Simulation summary

We ran RPBE on Mo substituting for Si at the metastable form of the coincidence interface of tetragonal MoSi2(110) with O-terminated α-quartz SiO2(0001) (interface supercell with 9:7 surface cells, twist 19°, SiO2 strain components 4.4% and 4%, 1 antisite atom per 1.59 nm²) (remark: not checked against measurements; an idealized interface, with no sites tried inside the SiO2; the partner has distorted; the clean interface may be only metastable) and found that its solute binding energy at the most stable site relative to a substitutional site in bulk MoSi2, negative if bound is -2.98 eV.
When Si substituting for Mo at the (114)[1-10] symmetric tilt grain boundary in C11b MoSi2 (substituting on the most compressed Mo site, one antisite atom per 0.81 nm²) is calculated with DFT (r2SCAN) (remark: not checked against measurements), the E_seg relative to a substitutional site in bulk MoSi2 (negative if bound) is -1.06 eV.
We ran DFT (PBEsol) on Cl substituting for Mo at the coincidence interface of tetragonal MoSi2(110) with Ti(0001) (one solute atom per 0.71 nm², matched at 4:9 surface cells, rotated by 0.1°, Ti strained by 2.8% and 2.5%) (remark: not checked against measurements; an idealized interface, with no sites tried inside the Ti) and found that its solute binding energy at the most stable site relative to a substitutional site in bulk MoSi2, negative if bound is -4.17 eV.
When As substituting for Si at the tetragonal MoSi2(110)/Ta-terminated WC-type TaN(0001) coincidence interface (area per solute 0.71 nm², supercell with 4:9 surface cells, rotation angle 0.1°, in-plane strains in TaN of 2.8% and 2.5%) is calculated with RPBE (remark: not checked against measurements; an idealized interface, with no sites tried inside the TaN), the solute binding energy at the most stable site relative to a substitutional site in bulk MoSi2, negative if bound is -0.21 eV.